Simulation summary

Within PBEsol, an atomically thin sheet of iron selenide is found to have a lattice constant a of 3.620 Å, a mean distance to the nearest neighbour of 2.276 Å, a height between the outermost atoms of 2.761 Å and a mean distance from Se to its 4 nearest neighbours of 2.276 Å.